DFT results

Crystal  System  Theory  Nearest-neighbor distance from the molecule's N to surface Ru [Å]  Nearest-neighbor distance from the molecule's Ti to surface Ru [Å]  Precursor Ti height relative to the top of the undisturbed layer (highest heavy atom) [Å]  net Bader charge of the adsorbed molecule [e]
clean Ru(0001)  tetrakis(dimethylamido)titanium adsorbed on a full inhibitor layer of aniline (bound by aniline → C6H6N* + ½ H2; 1.9 per nm²), less one molecule per cell,, cell footprint 1.57 nm²  r2SCAN+rVV10  2.18  2.76  0.3  -0.08